When NiV2O6 (P-1) (face: (1 0 0)) is calculated with r2SCAN+U, the oxygen evolution overpotential η is 1.08 V, the free energy change from *OH to *O is 2.21 eV and the OH adsorption free energy is 2.31 eV.